Formula; Symmetry; Case; Functional; Remark; Result
nitrogen incorporated in place of oxygen in an amorphous Ga-Zn-O network (Ga-to-Zn ratio of 2 to 1); -; at an O site originally bonded to Ga at 1.80 Å, Ga at 1.84 Å, Zn at 2.13 Å; HSE06 (relaxed in HSE06); "a learned potential made the glass; not checked against measurements, and a related check on crystals missed; one site in one model"; transition level above valence band (+1/-1) 1.46 eV
rutile GeO2; P42/mnm; Sb on Ge's site next to a vacancy of Ge, charge -2, spin 1/2, about C1 symmetry, nucleus: Ge with 6 O at 1.87 to 1.94 Å, 3.27 Å from the atom with the most spin; r2SCAN on HSE06 geometries; the isotropic part lacks core polarization; "isotropic ⁷³Ge hyperfine coupling a 1.89 MHz; axial ⁷³Ge hyperfine coupling b (A∥ = a + 2b) -0.08 MHz"